Simulation summary

Calculations on SrPd2Si2 (I4/mmm) (species: O2) with r²SCAN yield a negative of the reaction energy for O2 uptake of 9.83 eV per molecule and a relative mass taken up as O2 in the first step of 7.2 %.

Calculations on RbBiNb2O7 (Pmc21) with HSE06 yield a computed direct band gap of 4.15 eV, a computed band gap with SOC of 3.96 eV, a calculated density of 5.88 g/cm³ and an energy relative to competing phases of 4 meV per atom.

With r²SCAN, we obtain for Li3ScBr6 (C2/m) (remark: without LO-TO splitting) a maximum zone-center phonon frequency (no LO-TO splitting) of 323 cm-1.

Calculations on BaBr2O4 (C2/m) with r2SCAN, of the electrons alone, at long wavelengths yield an optical refractive index of 1.869 and a birefringence Δn of 0.341.

Calculations on K2ThAs2O6 (R-3m) with r2SCANh yield a computed band-gap energy of 5.00 eV.

With r2SCAN with independent particles and r2SCAN's gap, we obtain for Ce4N4Te3 (Amm2) an independent-particle electronic dielectric constant of 31.87 and a difference in optical absorption threshold between polarizations of 0.12 eV.

Experiment gives BiSeI (Pnma) a density of 7.16 g/cm³ (298 K, X-ray). Calculations on BiSeI (P2/m) with r2SCAN+rVV10 yield a calculated density of 6.35 g/cm³ and a cohesive energy (E_coh) of 2.67 eV per atom.

With r²SCAN, we obtain for Tl2Pd5Se6 (P-3m1) a volume of 21.5 Å³ per atom.

With r2SCAN+rVV10, we obtain for Cs3In4Sb4 (I4/mmm) a calculated density of 5.31 g/cm³, a cohesive energy (E_coh) of 2.64 eV per atom and a DOS at E_F of 0.202 per eV per atom.

Calculations on TlBa2Br3F2 (I4/mmm) with r2SCAN+rVV10 yield a calculated density of 5.40 g/cm³, an energy relative to competing phases of 64 meV per atom and a cohesive energy (E_coh) of 4.41 eV per atom.

Calculations on PdPb (P63/mmc) with r²SCAN yield a width of the photon-energy range with indefinite permittivity of 0.00 eV, a C* value in CIELAB colour space of 12, a CIELAB lightness of 87, an a* value of 1, a CIELAB yellow-blue coordinate b* of 12 and a minimum plasma energy over polarizations of 5.54 eV.

Calculations on Tl2WO4 (F-43m) with the Bethe-Salpeter equation (on r2SCAN's bands) yield a BSE-calculated electron–hole binding energy of the lowest-lying spin-singlet exciton of 0.481 eV and a singlet–triplet exchange splitting of the lowest exciton of 39.4 meV.

With r2SCAN+D4, we obtain for defect chalcopyrite HgAl2S4 an E_f of -0.99 eV per atom.

With isotropic Eliashberg theory in PBEsol, we obtain for RhHg2 (I4/mmm) a superconducting T_c within the isotropic approximation to Eliashberg theory of 0.0 K.

Calculations on RbAs4O6Br (F-43m) with HSE06 yield a computed band-gap energy of 2.75 eV.

Calculations on Ti2W (P-3m1) with linear response in PBEsol yield an electron-phonon coupling constant λ of 1.04.